crystal & space group & method & remark & energy of mixing from Li4Cl3Br and Na4Cl3Br in the Pm-3m structure [meV/atom] \\
\hline
Na$_{3}$LiCl$_{3}$Br & P4/mmm & BEEF-vdW & doubtful: the cell and its end members may not have kept one structure & 21.07 \\